AlN, Na_Al, charge +1, spin 3/2, about C3v symmetry, nucleus: N with 4 Al at 1.87 to 1.90 Å, 2.85 Å from the atom with the most spin, mean of 6 alike | r²SCAN on HSE06 geometries (remark: in a test radical the isotropic part was over 25% off the all-electron value) | a_iso(¹⁴N) 1.37 MHz | nitrogen-14 anisotropic hyperfine parameter (A∥ − a)/2 0.99 MHz